RPBE on r2SCAN geometries predicts that Cd on Si's site in Ti3SiC2 (space group P63/mmc) (remark: not checked against measurements) has a defect formation energy of dissolved Cd, chemical potentials fixed by bulk Cd and bulk Si of 1.42 eV. RPBE on rescaled r2SCAN geometries predicts that O trapped at a vacancy of Ta in Ta4N5 (space group I4/m) (O next to 3 Ta and 1 N, host N displaced off the lattice sites, including the vacancy's formation, O taken from H2O with release of H2, removed Ta referred to the pure element) (remark: not checked against measurements) has a solution energy without ZPE correction of 4.58 eV and a solution energy E<sub>sol</sub> with r²SCAN ZPE of 4.37 eV. PBEsol on r2SCAN geometries gives an interstitial metal impurity, Y, in hydrogenated amorphous Si with 10 at.% H (charge state +3, E<sub>F</sub> at midgap, averaged over the lowest-energy site of each cell) (remark: not checked against measurements; a learned potential made the glass; the glass settled further in some cells; this method may prefer other sites) an insertion energy relative to bulk Y of -0.41 eV and a solution energy with a gas-phase Y atom as reference of -5.02 eV. PBEsol on r2SCAN geometries predicts that an extra Ni atom in fluorosilicate glass (SiOF) with 7% F (charge 0, mean over cells' lowest sites) (remark: not checked against measurements; the glass is a bond-switching model) has an insertion energy relative to bulk Ni of 3.46 eV and a solution energy with a gas-phase Ni atom as reference of -2.00 eV. optB86b-vdW on r2SCAN geometries gives Sc replacing Nb in NbB<sub>2</sub> (space group P6/mmm, No. 191) (remark: not checked against measurements) a defect formation energy of dissolved Sc, chemical potentials fixed by bulk Sc and bulk Nb of -1.49 eV. optB86b-vdW on r2SCAN geometries gives an interstitial Pd atom in Ta (space group P4<sub>2</sub>/mnm, No. 136) (remark: not checked against measurements) a heat of solution of Pd from bulk palladium of 2.41 eV. HSE06 on r2SCAN geometries predicts that interstitial In in amorphous LaAlO<sub>3</sub> (charge state +2, E<sub>F</sub> at midgap, averaged over the lowest-energy site of each cell) (remark: not checked against measurements; a learned potential made the glass) has a solution energy with a gas-phase In atom as reference of -0.80 eV. PBEsol on r2SCAN geometries predicts that Na replacing Ni in Ni<sub>2</sub>Al<sub>3</sub> (space group P-3m1, No. 164) (element-rich limits at μ<sub>i</sub> = μ<sub>i</sub>(pure element) or where a vacancy formation energy reaches zero, other compounds neglected) (remark: not checked against measurements) has a Na impurity formation energy in the Ni-rich limit, referenced to bulk Na of 4.12 eV and a Na impurity formation energy in the Al-rich limit, referenced to bulk Na of 2.57 eV. r2SCAN meta-GGA predicts that an extra La atom in amorphous Zr41Si11N48 (relaxed from the largest voids, mean over sites) (remark: not checked against measurements; a learned potential made the glass; an estimate, as the glass settled further at some sites) has an insertion energy relative to bulk La of -0.54 eV. optB86b-vdW on r2SCAN geometries gives Na on Si's site in RuSi (space group Pm-3m) (rich limits set by the pure elements or spontaneous vacancies, ignoring other compounds) (remark: not checked against measurements; may not be converged with the cell's size) a Na impurity formation energy in the Ru-rich limit, referenced to bulk Na of 0.75 eV and a Na impurity formation energy in the Si-rich limit, referenced to bulk Na of 1.35 eV. RPBE on r2SCAN geometries gives Li replacing Mo in Mo<sub>2</sub>C (space group Pbcn, No. 60) (element-rich limits at μ<sub>i</sub> = μ<sub>i</sub>(pure element) or where a vacancy formation energy reaches zero, other compounds neglected) (remark: not checked against measurements) a Li impurity formation energy in the Mo-rich limit, referenced to bulk Li of 0.70 eV and a Li impurity formation energy in the C-rich limit, referenced to bulk Li of 0.42 eV. PBEsol on r2SCAN geometries gives an interstitial Rh atom in TaSi<sub>2</sub> (space group P6<sub>2</sub>22, No. 180) (remark: not checked against measurements) a heat of solution of Rh from bulk rhodium of 2.29 eV.